Computed values

cubic Cs3Sn4Br12 (Im-3m, No. 229) was studied in r2SCAN+rVV10, where its V/N equals 38.7 Å3/atom.